| compound | symmetry | case | theory | remark | result | observed |
|---|---|---|---|---|---|---|
| NpSe3 | No. 11 | - | r2SCAN+D3(BJ) | - | atomic volume 27.0 Å³/atom | - |
| CsTlBr4 (cesium tetrabromothallate(III)) | No. 19 | Se-for-Br substitution (site 1 of 4), 3.12% Se substitution | LDA | - | net magnetic moment of the simulation cell (spin only) 1 Bohr magnetons; maximum atom-resolved spin moment 0.781 Bohr magnetons | - |
| Mg2SiO4 (magnesium orthosilicate) | No. 70 | - | HSE06 | - | lattice constant a 5.845 Å; unit-cell parameter b 9.298 Å; lattice parameter c 10.75 Å; D_calc 3.200 g cm⁻³; mean nearest-neighbor separation 1.733 Å; minimum nearest-neighbour distance 1.629 Å | Mg2SiO4 (forsterite, Pnma): density = 3.2 g/cm³ |
| Y4CoAg (100) | No. 15 | 12.2 Å thick film | BEEF-vdW | doubtful: it includes the strain energy of another functional's geometry | surface energy γ 1.14 J/m^2 | - |
| LaRhCuZn (11-20) | No. 160 | 6.4 Å thick film | HSE06 | - | DOS within ~0.2 eV of EF 0.374 states/eV per atom | - |
| Nb4ZnSnC2 | No. 187 | Li-for-Zn substitution, 1/4 substitution | r2SCAN | - | substitution energy 1.07 eV | - |
| HfTa4C5 | I4/m | S substituting for C (next to 2 Hf and 4 Ta), 1 in 15 | PET-MAD-S 1.6 (machine-learned potential) | - | substitution energy 0.62 eV | - |
| CsKCd2P2 | No. 164 | neutral vacant P site, simulation box of 24 atoms | HSE06 | doubtful | net magnetic moment of the simulation cell (spin only) 0.500 Bohr magnetons; maximum atom-resolved spin moment 0.036 Bohr magnetons | - |